| formula | system | functional | remark | base-10 logarithm of the forward reaction rate constant in s⁻¹ at 200 °C | base-10 logarithm of the forward reaction rate constant in s⁻¹ at 300 °C | base-10 logarithm of the forward reaction rate constant in s⁻¹ at 400 °C |
|---|---|---|---|---|---|---|
| reaction HI* → H* + I* on Ru(0001) precovered with 3.1 Me-amd per nm² | 1.59 nm² cell, Me-amd: N,N'-dimethylacetamidinate | harmonic transition-state theory on RPBE//rev-vdW-DF2 | the saddle is mainly another motion than the bond's breaking; the reactant is unbound in this method, so this means little | -1.5 | 0.9 | 2.5 |